{"formula": "CoRuCu", "sg": "P3m1", "xc": "r²SCAN", "calculated energy band gap [eV]": 0.0}
{"formula": "Sr4U2O9", "sg": "P2_1/c", "xc": "r²SCAN+U", "remark": "the magnetic order is undecided", "maximum atomic magnetic moment μ_max [μB]": 0.93, "Js [T]": 0.05, "FM stabilisation energy against the most favourable competing order [meV per magnetic atom]": -3}
{"formula": "Ni2Ir3Ga3", "sg": "R-3m", "xc": "r²SCAN", "crystallographic density Dx [g/cm^3]": 14.37, "formation energy with respect to competing phases [meV per atom]": 17, "cohesive energy of the solid [eV atom⁻¹]": 5.24, "electronic density of states at the Fermi level N(EF) [per eV per atom]": 0.33}
{"formula": "LiGaO2", "sg": "P-3m1", "xc": "r²SCAN+rVV10", "shear modulus [GPa]": 33, "Young's modulus (Y) [GPa]": 92}